We ran DFT (r2SCAN) on Mo(Ge) Σ3 (111)/[1-10] symmetric tilt grain boundary, bcc Mo host with Ge at the boundary (most compressed Mo substitutional site, solute coverage 1/0.69 nm⁻²) (remark: this method missed its lab check) and found that its ΔE_seg (bulk Mo substitutional reference, negative = exothermic segregation) is -0.90 eV.